DFT results

We ran HSE on tetragonal HgPbS2 [P-4m2, no. 115] (1 GPa) and found that its calculated Eg is 1.19 eV.

When cubic Al3Mg [Pm-3m, no. 221] is calculated with GGA-PBEsol, the ρ(300 K) is 4.0 μΩ-cm.

When V6AlGe [Amm2] is calculated with GGA-PBEsol, the lowest optical phonon frequency at Γ (imaginary shown as negative) is 90.34 1/cm, the dimensionless electron–phonon coupling λel-ph is 0.465 and the conduction-electron mean free path at 300 K is 2.254 nm.

We ran WC on monoclinic Ga3Hf4Si5 [Cm, no. 8] (remark: doubtful: it includes the strain energy of another functional's geometry) and found that its E_form is -0.55 eV atom⁻¹.